Computed values

According to DFT-HSE06, the Ta_Hf-Zr_Hf complex in monoclinic HfO₂ (charge 0, spin 1/2, about C1 symmetry, nucleus: Hf with 7 O at 2.04 to 2.25 Å, 3.44 Å from the atom with the most spin) (remark: hardly checked against measurements for such a metal; the isotropic part lacks core polarization) has an isotropic hyperfine coupling constant of ¹⁷⁷Hf of 6.91 MHz and a ¹⁷⁷Hf anisotropic hyperfine parameter b (A∥ = a + 2b) of 0.25 MHz.